With r2SCAN, we obtain for Ge on the Si site near the a-SiO2/a-InGaZnO4 heterointerface (interface model 2) (2.5 Å into the amorphous SiO2 from interface 1) (remark: one site in one model; shallow levels aren't counted) an equilibrium charge state over the entire bandgap of amorphous InGaZnO4 of 0.00 e.